Ca4InBi (P4/mmm) by r²SCAN => g(EF) 0.069 per eV per atom
La3Au3Zn8 (C2/m, monoclinic) by r²SCAN => g(EF) 0.48 per eV per atom
NaCePdSe3 (P21/m, monoclinic) by r²SCAN+rVV10 => g(EF) 0.31 per eV per atom
CeIr3B2 (P6/mmm, hexagonal) by r²SCAN => g(EF) 0.36 per eV per atom